Computed values

| formula | space group | case | method | remark | result |
|---|---|---|---|---|---|
| Ti₂WCo₃Ge₃ | No. 38 | - | DFT (r2SCAN) | - | density of states N(E) averaged over approximately EF ± 0.4 eV 0.638 states/eV per atom; spin polarisation near the Fermi level -4.56 %; maximum site-projected spin moment 0.951 μB |
| Ag₄Cu₃Al | No. 160 | Pd_Ag (site 1 of 4), 1 of 16 replaced | DFT (PBEsol) | - | density of states N(E) averaged over approximately EF ± 0.4 eV 0.282 states/eV per atom |
| Mg2InBi | P4/mmm | Si substituting for Bi, 1 in 8 | DFT (r2SCAN) | - | density of states N(E) averaged over approximately EF ± 0.4 eV 0.348 states/eV per atom |
| CdSn₂As₂ | No. 166 | Mg_Cd, 25% Mg doping | DFT (r2SCAN) | doubtful | c 25.80 Å |